Computed values

## Ge2Sb4S3Te5 [No. 8]
r²SCAN+rVV10 results
calculated E_LUMO − E_HOMO: 0.000 eV